DFT results

Crystal; Symmetry; Case; Theory; Remark; Result
the gas-phase dissociation YEt2(NH2)⁻ (rearranged) → YEt2⁻ (rearranged) + NH2; -; -; ωB97M-V//ωB97X-D3(BJ); not checked against measurements; dissociation energy (T = 0 K) 3.83 eV
oxygen interstitial close to the amorphous Al2O3/amorphous InGaZn4O7 interface; -; 6.4 Å into the amorphous InGaZn4O7 from interface 2, bonded to 3 In at charge 0, bonded to 3 In at charge -2; HSE06; "one site in one model; a metastable level; the glass itself may hold the carrier; includes a wider rearrangement of the stack; not converged with the cell's size; its depth differs with its charge; this method missed its lab check"; "Fermi level above the amorphous InGaZn4O7 VBM at which charge states -1 and -2 have equal formation energy 1.52 eV; CTL (-1/-2) depth below the a-InGaZn4O7 CBM 0.95 eV; Fermi level above the amorphous Al2O3 VBM at which charge states -1 and -2 have equal formation energy 1.69 eV; CTL (-1/-2) depth below the a-Al2O3 CBM 3.75 eV"
rutile SnO2; -; S at the O position, in its lowest form at each charge; HSE06; not checked against measurements; "relaxation volume ΔV_rel of the 0 charge state 13.0 Å3; formation energy sensitivity to equibiaxial tensile strain in the (001) plane for the defect with charge 0, ∂E_form/∂ε -205 meV/%; strain derivative of the defect formation energy for uniaxial stress along [100] (tensile strain positive), charge state 0, minimum over defect orientations -66 meV/%; strain derivative of the defect formation energy for uniaxial stress along [100] (tensile strain positive), charge state 0, maximum over defect orientations -20 meV/%"
hydroxylated hexagonal La2O3(0001) at a coverage of 10.0 OH per nm²; -; "band of the O-H stretch of weakly hydrogen-bonded OH bonded to three La (the lower in wavenumber of 2 such; one mode per cell) at the reacting site before the step O-H* + HfCl4 → O-HfCl3* + HCl, 1.2 nm² cell"; r2SCAN+rVV10; "not checked against measurements; one of several forms of this termination"; IR band intensity per simulation cell (electric field along the surface normal) 6.2 km/mol
non-crystalline In-Zn oxide of metal composition In:Zn = 1:3; -; "O atom (bonded to 4 Zn; 2.61 Å from the defect) at an O vacancy with one H 2.4 Å away (charge -1; as H on metal; the missing O was bonded to 1 In and 3 Zn; the metals nearest to the vacant site are In at 1.7 Å, Zn at 1.8 Å, Zn at 2.0 Å, Zn at 2.3 Å and In at 3.3 Å)"; r2SCAN; "such values missed their lab check; a learned potential made the glass; it may ionize in a larger cell; metals trap two of the electrons, and in HSE06 such forms are almost never as stable as charge +1"; "¹⁷O quadrupole coupling constant (C_Q) -1.94 MHz; EFG asymmetry parameter η 0.83"
GaN; -; defect pair of a N monovacancy and B at the Ga position, net spin 0 μB at charge +3 and 1 μB at charge +2; DD-r2SCAN + one-dimensional multiphonon theory with HSE06 coupling; "one charge is never the lowest (negative U); the repulsion is overstated; such values missed their lab check badly, and real capture can be far faster"; direct multiphonon hole capture cross-section at 300 K, charge state +2 6.3e-20 cm²
F occupying an interstitial site under the N-terminated (10-11) surface of epsilon-TaN; -; 1.2 F atoms/nm², most stable site up to 2.15 Å deep; r2SCAN+rVV10 on rescaled rev-vdW-DF2 geometries; "the same calculation in rev-vdW-DF2 missed its lab check on pure metals; metastable, as a structure with a displaced host atom lies lower"; "F absorption energy relative to gas-phase HF − ½ H2 (negative = exothermic) 1.45 eV; energy with respect to surface-adsorbed F 4.04 eV"
Mo; Im-3m; random substitution of molybdenum by zinc, 12.0 per 100 lattice sites; LDA on PBEsol geometries; -; density of states at the Fermi level 0.61 states/(eV atom)
MgZnO2 in space group Pmc2₁ doped to 1.3×10²¹ cm⁻³ with Ga on the Zn sublattice (6.25% of sites); -; ordered alloy, periodic array of neutral dopants, at the undoped r2SCAN lattice, no spin-orbit coupling; r2SCAN; not checked against measurements; "Fermi level relative to the conduction band minimum in the rigid-band model of the undoped host with the same number of electrons 1.096 eV; N(EF) of the undoped host with rigid bands filled to the same electron concentration 2.3e+21 per eV per cm³"
Al; Fm-3m; unsupported Ø 2.41 nm nanowire with [111] axial orientation, made, 199 atoms per repeat, 300 K, current along the wire; PBEsol on rescaled r2SCAN geometries; "not checked against measurements; the k-mesh may miscount a channel"; "ballistic Landauer conductance at μ − EF = -0.2 eV 38.5 G₀; ballistic Landauer conductance at μ − EF = -0.1 eV 30.4 G₀; ballistic Landauer conductance at μ − EF = +0.1 eV 39.7 G₀; ballistic Landauer conductance at μ − EF = +0.2 eV 45.6 G₀"
CuAl2; I4/mcm; substrate-free layer, 1.1 nm thick, parallel to the (100) plane, 11 atomic layers, both faces Al-terminated and cut 1.09 Å above the next Al layer, with 3.5 O atoms/nm² adsorbed in an ordered layer on the top face, 300 K, current along [010]; RPBE on rescaled r2SCAN geometries; "not checked against measurements; partly reconstructed from the ideal cut"; "G_ball/W (ΔEF = -0.2 eV) 7.58 G₀/nm; G_ball/W (ΔEF = -0.1 eV) 7.16 G₀/nm; G_ball/W (ΔEF = +0.1 eV) 7.46 G₀/nm; G_ball/W (ΔEF = +0.2 eV) 7.72 G₀/nm"
bare TiO2 rutile (110) surface; -; "Cl atom (in Cl3Ti; bonded to Ti, and to Ti of the surface; one of 2 alike) of the adsorbed product of the step TiCl4 → TiCl3* + Cl*, coverage 0.87 per nm²"; r2SCAN+rVV10; the product may have lower forms; "bond length d(Cl-Ti) 2.43 Å; d(Cl–Ti_surf) 2.52 Å; z coordinate relative to the highest non-hydrogen atom of the slab without adsorbate 1.2 Å"
unsupported 6-cation-layer HfO2 (101) slab cleaved from the tetragonal P42/nmc phase; -; indexed on a 3.6 × 3.6 × 5.2 Å cell, with 2 H2O taken up on each face, doped with 1 Ti for Hf per 45 Å² cell, dopants in the middle layers; r2SCAN+rVV10; not checked against measurements; "mean effective coordination number (ECoN) of Ti 4.8; average bond length around titanium 1.937 Å; average Bader effective charge of Ti 2.33 e; mean Δ(bond vector) far from dopants 0.06 Å"
clean InAs(110); -; reaction Be (adatom) + In (top layer) → Be (top layer) + In (adatom) (incorporation of an adatom), 1.57 nm² cell; ωB97M-V//r2SCAN+rVV10; not checked against measurements; energy change on incorporation (negative if favorable) -1.52 eV
wurtzite ZnO; P63mc; interstitial N, charge 0, spin 1/2, about Cs symmetry, nucleus: O with 4 Zn at 1.95 to 1.99 Å, 3.75 Å from the atom with the most spin, mean of 2 alike; PBEsol on HSE06 geometries; -; "isotropic hyperfine interaction with the oxygen-17 nucleus -4.56 MHz; uniaxial hyperfine constant b of the oxygen-17 nucleus (A∥ = a + 2b) -1.54 MHz; eQV_zz/h at the ¹⁷O nucleus 1.18 MHz; Voronoi atomic spin population ρ 0.009 electrons"
Al(CH3)3_ad on the NiAl(110) facet terminated by both Al and Ni and already bearing PF3 at a surface density of 2.1 nm⁻²; -; 0.94 nm² cell; r2SCAN+rVV10//rev-vdW-DF2; the same calculation in rev-vdW-DF2 missed its lab check on clean surfaces; "Ead (negative = bound) -1.05 eV; adsorption energy penalty vs. the clean surface (positive = weaker binding) 0.04 eV"
O vacancy near the interface of orthorhombic HfO2(100) on amorphous SiO2; -; 0.6 Å into the amorphous SiO2 from interface 1, at a site bonded to 1 Hf + 1 Si; HSE06; one site in one model; "net spin moment, q = -1 1 μB; shortest interatomic distance across the vacant site, Si-Hf, for charge state q = -1 4.84 Å; peak single-atom spin from Hirshfeld population analysis, on Hf, in the -1 charge state 0.40 μB"
theta-Al2O3; C2/m; defect pair of an Al monovacancy and N at the O position, charge +3, spin 1/2, on the Al site with 4 O at a mean 1.77 Å and the O site with 3 Al at a mean 1.83 Å, about Cs symmetry, nucleus: N with 3 O at 1.32 to 1.34 Å, part of the defect and with the most spin; PBEsol on HSE06 geometries; -; "¹⁴N Fermi contact hyperfine constant 111 MHz; nitrogen-14 anisotropic hyperfine parameter (A∥ − a)/2 26.9 MHz; ¹⁴N quadrupole coupling constant e²qQ/h -5.94 MHz; Voronoi atomic spin population ρ 0.439 electrons"
non-crystalline In-Ga oxide of metal composition In:Ga = 1:2; -; "Ga atom (bonded to 4 O and 1 H; to 4 O without the defect; 1.78 Å from the defect) at interstitial H (charge -1; as H on metal; nearest metals Ga at 1.6 Å, Ga at 1.8 Å, Ga at 2.9 Å, Ga at 3.1 Å and In at 3.2 Å)"; r2SCAN; "such values missed their lab check; a learned potential made the glass; usually not the lowest form at this charge; includes a lasting rearrangement of the glass; the sign means little, as η is near 1"; "NQCC C_Q for Ga-71 9.6 MHz; EFG asymmetry parameter η 0.95"
bare Cu(111); -; reaction Ni(CO)4 → Ni(CO)3* + CO* (dissociative adsorption), 0.88 nm² cell; transition-state theory on rev-vdW-DF2//r2SCAN+rVV10; r2SCAN+rVV10 missed its lab check on barriers; "log10 of the rate constant in s⁻¹ from the adsorbed state at 100 °C 11.5; log10 of the rate constant in s⁻¹ from the adsorbed state at 200 °C 11.8; log10 of the rate constant in s⁻¹ from the adsorbed state at 300 °C 12.0; log10 of the rate constant in s⁻¹ from the adsorbed state at 400 °C 12.1"
transfer of one hydrogen atom from HCOOH* to the surface, leaving COOH*, on Ru(0001) initially covered with 1.9 Cp rings/nm²; -; 1.59 nm² cell; RPBE//rev-vdW-DF2; any barrier to entering the layer is left out; saddle-point energy with respect to the gaseous reactant 0.62 eV
Mg3CdTe4; P-43m; Ni at the Cd position, an ordered alloy; DD-RSH-CAM; this method missed its lab check on levels; "zero-phonon energy for hole capture at a centre of charge -1 3.18 eV; relaxation energy for hole capture in charge state -1 0.20 eV; average phonon energy for hole capture in charge state -1 31 meV; lower bound on the Huang–Rhys factor S for hole capture in charge state -1 6.4; classical barrier ΔEb for non-radiative hole capture in the -1 charge state 11.15 eV; emission peak energy for radiative hole capture in charge state -1 2.98 eV"
non-crystalline In–Ga–Zn oxide with [In]:[Ga]:[Zn] = 1:4:1; -; "Ga atom (neighbours O at 1.87, 1.89 and 1.91 Å; nearest metal Zn at 3.00 Å; 3.12 Å from the defect) with the most spin in its sphere at an O vacancy holding one H (charge 0; as H on metal; the missing O was bonded to 3 Ga; nearest metals Ga at 1.8 Å, Ga at 2.1 Å, Ga at 2.3 Å, Zn at 2.8 Å and Ga at 3.1 Å)"; LAK on r2SCAN geometries; "not checked against measurements; a learned potential made the glass; the isotropic part lacks core polarization; this form is never the stable one in HSE06"; "isotropic hyperfine parameter for ⁶⁹Ga 4472 MHz; smallest-magnitude principal component of the ⁶⁹Ga HFC tensor 4387 MHz; ⁶⁹Ga hyperfine principal value (intermediate in magnitude) 4389 MHz; principal ⁶⁹Ga HFCC (largest in magnitude) 4641 MHz"
rearranged form of bare β-Si3N4(0001); -; one impact of a neutral 50 eV Ar atom, incident along the normal, on a line that passes 1.78 Å from N 0.8 Å below the top and 0.46 Å from Si 1.9 Å below the top, slab at 0 K, depths below the host's highest atom, negative above it; r2SCAN molecular dynamics; one trajectory, not a mean; "E_kin,slab(t = 26.7 fs) 20.96 eV; E_kin,slab(t = 40.5 fs) 18.16 eV; E_kin,slab(t = 87.9 fs) 9.71 eV; E_kin,slab(t = 126 fs) 11.81 eV; E_kin,slab(t = 142.7 fs) 10.97 eV; E_kin,slab(t = 176.4 fs) 9.66 eV"